Compound  Symmetry  System  Theory  S (undoped, T = 900 K, τ⁻¹ ∝ DOS) [μV/K]
SnGeTeSe  No. 11  temperature: 900, bands: hse06  Boltzmann transport with scattering in proportion to the density of states (r2SCAN's bands fitted to HSE06's, with spin-orbit coupling)  69
TlBiS4  No. 54  temperature: 900, bands: hse06  Boltzmann transport with scattering in proportion to the density of states (r2SCAN's bands fitted to HSE06's, with spin-orbit coupling)  274